DFT results

Formula & Space group & System & Method & Remark & γ$_{surf}$ [J m-2] \\
\hline
MgPb$_{3}$S$_{3}$Se (010) surface & No. 8 & 6.1 Å film & r2SCAN+rVV10 & - & 0.7 \\
La$_{2}$PdNiCu (010) surface & No. 11 & 4.1 Å film & PET-OMat-S (machine-learned potential) & - & 0.9 \\
Mg$_{2}$Sc$_{2}$MnS$_{6}$ (110) surface & No. 12 & 10.4 Å film & HSE06 & - & 0.8 \\
In$_{2}$Sn$_{7}$ (10$\bar{1}$0) surface & No. 162 & 9.8 Å film & HSE12s+SOC & doubtful: it includes the strain energy of another functional's geometry & 0.4 \\
MnFe$_{6}$Ge$_{6}$ (10$\bar{1}$1) surface & No. 191 & 11.3 Å film & r²SCAN & doubtful & 1.3 \\
Fr$_{2}$TaOCl$_{5}$ (100) surface & No. 107 & 10.6 Å film & r²SCAN & - & 0.1 \\
YNbSi & I4/mmm & (001) surface, 15.5 Å film & r2SCAN+SOC & doubtful: it includes the strain energy of another functional's geometry & 0.8 \\
Zr$_{5}$RuCo$_{4}$ (110) surface & No. 123 & 4.5 Å film & r²SCAN & - & 1.9 \\
CsO3Br & R3m & (11-20) surface, 16.1 Å film & PBEsol+D3 & doubtful: it includes the strain energy of another functional's geometry & 0.4 \\
Pb5S2SeTe2 & C2/m & (010) surface, 8.7 Å film & r2SCAN+SOC & doubtful: it includes the strain energy of another functional's geometry & 0.2 \\
Sc$_{5}$As$_{4}$Se (010) surface & No. 71 & 5.4 Å film & r²SCAN & - & 0.7 \\
KGaH$_{2}$ (001) surface & No. 63 & 13.5 Å film & r²SCAN & - & 0.6 \\
AuSnBi$_{2}$ (100) surface & No. 59 & 5.9 Å film & optB88-vdW & doubtful: it includes the strain energy of another functional's geometry & 0.5 \\
BaCuSi (11$\bar{2}$0) surface & No. 187 & 8.2 Å film & PET-OMAD-S (machine-learned potential) & - & 0.8 \\
AgCu$_{2}$Al$_{2}$ (100) surface & No. 127 & 10.7 Å film & HSE06 & doubtful: it includes the strain energy of another functional's geometry & 1.0 \\
Sc$_{5}$Pt$_{4}$Ga (110) surface & No. 123 & 4.6 Å film & r²SCAN & - & 1.3 \\
Zr$_{4}$InC$_{2}$S (11$\bar{2}$0) surface & No. 187 & 6.7 Å film & r²SCAN & - & 2.2 \\
Rh$_{2}$ZnGe (110) surface & No. 123 & 6.4 Å film & LDA & doubtful: it includes the strain energy of another functional's geometry & 1.6 \\
CdTiTeO$_{6}$ (11$\bar{2}$0) surface & No. 149 & 10.3 Å film & r²SCAN & - & 1.2 \\
Zr$_{4}$WZn$_{3}$ (110) surface & No. 123 & 7.1 Å film & MACE-MPA-0 (machine-learned potential) & - & 1.8 \\
Hf$_{2}$Pt$_{2}$AlSb (110) surface & No. 122 & 6.6 Å film & HSE06 & doubtful: it includes the strain energy of another functional's geometry & 2.0 \\
NiCu$_{3}$ (001) surface & No. 59 & 17.2 Å film & PBEsol & - & 1.8 \\
Nb$_{4}$WGe$_{3}$ (100) surface & No. 140 & 10.0 Å film & vdW-DF2 & doubtful: it includes the strain energy of another functional's geometry & 1.8 \\
Zr$_{3}$NbPd$_{2}$ (101) surface & No. 123 & 12.7 Å film & BEEF-vdW & doubtful: it includes the strain energy of another functional's geometry & 2.0 \\
Ag5Se & P-62m & (10-10) surface, 8.7 Å film & AM05 & doubtful: it includes the strain energy of another functional's geometry & 1.1 \\
WFePt$_{2}$ (110) surface & No. 123 & 5.8 Å film & HSE06 & doubtful: it includes the strain energy of another functional's geometry & 2.7 \\
Co$_{3}$AgCu$_{2}$ (11$\bar{2}$0) surface & No. 156 & 7.7 Å film & HSE06 & doubtful: it includes the strain energy of another functional's geometry & 1.1 \\
MnFe$_{4}$ (0001) surface & No. 166 & 12.1 Å film & PBEsol & - & 3.2 \\
Pd8SbSe2 & C2/m & (100) surface, 13.9 Å film & PBEsol & - & 0.7 \\
HgZn$_{2}$Se$_{3}$ (010) surface & No. 9 & 6.2 Å film & HSE06 & - & 0.3 \\
Y$_{2}$S$_{2}$Se (100) surface & No. 71 & 12.0 Å film & HSE06 & - & 1.0 \\
TaAl (110) surface & No. 141 & 11.1 Å film & r2SCAN+SOC & doubtful: it includes the strain energy of another functional's geometry & 2.4 \\